Calculated properties

| crystal | symmetry | case | functional | result |
|---|---|---|---|---|
| Zr5Mo | P4/mmm, No. 123 | tantalum substituting for zirconium (Ta_Zr) (next to 4 Mo and 9 Zr), 1 out of 20 | r2SCAN meta-GGA | density of states within about 0.4 eV of the Fermi energy 1.381 states/eV per atom |
| ordered Zr2Al0.5In0.5 | Amm2, No. 38 | - | r2SCAN meta-GGA | density of states within about 0.4 eV of the Fermi energy 0.883 states/eV per atom; shear modulus (VRH average) 53.75 GPa; Young's modulus E in the Hill approximation 137.9 GPa; mixing energy relative to Zr2In and Zr2Al in the P63/mmc structure 9.570 meV atom⁻¹; Poisson's ratio (Hill) 0.283; longitudinal wave velocity of the polycrystalline aggregate 5.216 km s⁻¹ |
| Ti5C3P2 | R-3m, No. 166 | neutral vacant titanium site (Va_Ti) (site 2 of 3), 40-atom host supercell | TASK | density of states within about 0.4 eV of the Fermi energy 0.355 states/eV per atom |
| Ir4CoRu4 | Imm2, No. 44 | - | HSE06 hybrid DFT | density of states within about 0.4 eV of the Fermi energy 0.706 states/eV per atom |
| VCr4Al | F-43m | neutral V vacancy, 24-atom cell | r2SCAN meta-GGA | density of states within about 0.4 eV of the Fermi energy 0.785 states/eV per atom |
| Cu3PtZn | C2/c, No. 15 | - | r2SCAN meta-GGA | density of states within about 0.4 eV of the Fermi energy 0.309 states/eV per atom |
| Sc3Zr | C2/m | Ti substituting for Sc (site 1 of 3), 1 in 24 | r2SCAN meta-GGA | density of states within about 0.4 eV of the Fermi energy 1.469 states/eV per atom |
| AuIn2 | Fm-3m, No. 225 | bismuth substituting for indium (Bi_In), 1 out of 16 | DFT (PBEsol) | density of states within about 0.4 eV of the Fermi energy 0.342 states/eV per atom |